Lu6In2O [Fm-3m] | r2SCAN meta-GGA | calculated Eg: 0.00 eV
Pd2AuIn [P4/mmm, #123] | PET-OMat-S (machine-learned potential) | ΔEf: -0.44 eV/atom
Hf3Co2NiSi3 [P3m1] | DFT (PBEsol) | volume per atom: 15.9 Å3/atom
InN [F-43m, #216] | MACE-MPA-0 (machine-learned potential) | ΔEf: 0.05 eV/atom [measured: InN (wurtzite, P63mc): formation enthalpy -17.6 kJ/mol (298 K)]